{"formula": "(101) surface of α-cristobalite SiO₂ with 4.9 Q³ silanols/nm²", "case": "band of the Si-O stretch of OH bonded to Si (mixed with the motion of the slab's own bonds; bend of OH bonded to Si; the higher in wavenumber of 2 such; one mode per cell) at the reacting site after the step O-H* + HfCl4 → O-HfCl3* + HCl, 1.6 nm² surface cell", "xc": "rev-vdW-DF2", "remark": "the product may have lower forms", "bond length averaged over the stretching bonds [Å]": 1.633}
{"formula": "otherwise hydrogen-terminated Si(110) surface", "case": "band of the symmetric Si-H stretch of SiH3 bonded to Si (one mode per cell) at the reacting site before the step SiH3* → SiH* + H2(g) (at two bonded surface atoms (Si-SiH3 and Si-H)), 1.3 nm² surface cell", "xc": "r2SCAN+rVV10", "bond length averaged over the stretching bonds [Å]": 1.487, "bond-parallel Cartesian force constant k∥ between the two bonded atoms [eV/Å²]": 16.4}